We ran HSE06 on CsVO(SO4)2 (space group P2_1/c) and found that its calculated energy band gap is 3.34 eV.

We ran r2SCAN on CaNiGe3 (space group Cmmm) and found that its calculated energy band gap is 0.00 eV.

When CsPbAs (space group R3m) is calculated with HSE06, the calculated energy band gap is 0.75 eV.

We ran r2SCAN on Rb2HfSi2O7 (space group P21/m) and found that its calculated energy band gap is 5.48 eV.

When Gd3NbO4S3 (space group Pna21) is calculated with r2SCAN, the calculated energy band gap is 2.64 eV.

We ran HSE06 on Th4CSe3 (space group Cmmm) and found that its calculated energy band gap is 0.00 eV.

When Sr2SnMoO6 (space group P21/c) is calculated with r2SCAN, the calculated energy band gap is 0.07 eV.

We ran HSE06 on Na2Li2CoTeO6 (space group C2) and found that its calculated energy band gap is 3.60 eV.

We ran r2SCAN on Sc2ZrIr9 (space group P4/mmm) and found that its calculated energy band gap is 0.00 eV.

We ran r2SCAN on Ba3Ag4In4 (space group Immm) and found that its calculated energy band gap is 0.00 eV.

When Rb4CuSi2O7 (space group P-1) is calculated with HSE06, the calculated energy band gap is 3.81 eV.

We ran r2SCAN on MgPt2In2 (space group Pmmn) and found that its calculated energy band gap is 0.00 eV.

When Au2InSb (space group R-3m) is calculated with HSE06, the calculated energy band gap is 0.00 eV.

We ran HSE06 on BPSe4 (space group P222) and found that its calculated energy band gap is 2.16 eV.

We ran HSE06 on LiAcOsH6 (space group P-6m2) and found that its calculated energy band gap is 0.90 eV.

We ran HSE06 on CaPb2O2Cl2 (space group C2/m) and found that its calculated energy band gap is 3.45 eV.